DFT results

A nanosheet of TaW2SnS8 was studied in r2SCAN+SOC, where its WF equals 5.93 eV.

Within HSE06 hybrid DFT, a neutral missing C atom (site 1 of 3) in Sn3Ge8C3 (space group Cm) (42-atom host supercell, chemical potentials taken from the elemental phases) (remark: doubtful: it includes the strain energy of another functional's geometry) is found to have a ΔEf of -0.72 eV.

Sb at the S position (site 1 of 2) in GaAlS3 (space group R32) (on 1 of 24 sublattice sites) was studied in r2SCAN meta-GGA, where its substitutional energy equals 3.28 eV.

Pb at the Mo position in TaW6Mo (space group Cmmm) (on 1 of 4 sublattice sites) was studied in BEEF-vdW, where its density of electronic states g(E) within roughly 0.4 eV on either side of the Fermi level equals 0.467 states/eV per atom.

Sb at the Ge position in W2GeSi3 (space group P2_1/m) (on 1 of 4 sublattice sites) was studied in optB88-vdW (remark: doubtful: it includes the strain energy of another functional's geometry), where its substitutional energy equals 1.87 eV.

Cu at the Rh position in VRh2Ga (space group P4/mmm) (on 1 of 16 sublattice sites) was studied in rev-vdW-DF2, where its density of electronic states g(E) within roughly 0.4 eV on either side of the Fermi level equals 0.646 states/eV per atom.

Substitutional Ni in carbon (space group Fd-3m) (on 1 of 54 sublattice sites) was studied in r2SCAN meta-GGA, where its power reflection coefficient at 589 nm equals 17.23 %, its index of refraction n for 589 nm light equals 2.419, its absorption index k at 589 nm equals 0.008, its index of refraction n for 193 nm light equals 2.849 and its absorption index k at 193 nm equals 0.220.

Mg3AuN (space group Pm-3m) was studied in rev-vdW-DF2, where its density of electronic states g(E) within roughly 0.4 eV on either side of the Fermi level equals 0.303 states/eV per atom.

MgGaAlSe2Te2 (space group P1) was studied in DD-r2SCANH, where its theoretical maximum bandgap in the neighbourhood of the Fermi energy equals 3.011 eV and its theoretical HOMO-LUMO energy gap ΔEHL equals 3.011 eV.

The (100) surface of Li2MgTiO4 (space group I-4m2) (10.1 Å film) was studied in DFT (PBEsol), where its E_surf equals 0.79 J/m².

Within HSE06 hybrid DFT, a (11-20) film of KPtF6 (about 7 Å thick, with H for the outermost F) is found to have a WF of 7.88 eV.

Within DFT (PBEsol), a neutral Ru-on-Ti antisite defect in Ba2TiRuO6 (space group Fm-3m) (cell size N_atoms = 40) is found to have a density of electronic states g(E) within roughly 0.4 eV on either side of the Fermi level of 0.602 states/eV per atom.

A (110) slab of PtAg3Zn4 (space group P4/mmm) (10.2 Å slab) was studied in DFT-LDA (remark: doubtful: it includes the strain energy of another functional's geometry), where its E_surf equals 1.54 J/m².

Within HSE06 hybrid DFT, B at the C position (next to 1 Si and 3 Ti) in Ti2SiMoC4 (space group P3m1) (on 1 of 16 sublattice sites) is found to have a density of electronic states g(E) within roughly 0.4 eV on either side of the Fermi level of 0.199 states/eV per atom.

Within HSE06 hybrid DFT, a (110) film of Ag3Cu (about 8 Å thick ({100} on the underlying cubic axes)) (remark: doubtful) is found to have a WF of 3.97 eV.

Within DFT (PBEsol), Ti2Co3Sn2 (space group R3m) is found to have a density of electronic states g(E) within roughly 0.4 eV on either side of the Fermi level of 0.559 states/eV per atom, a spin polarisation near the Fermi level of 40.58 % and a largest local magnetic moment (spin contribution) of 0.656 Bohr magnetons.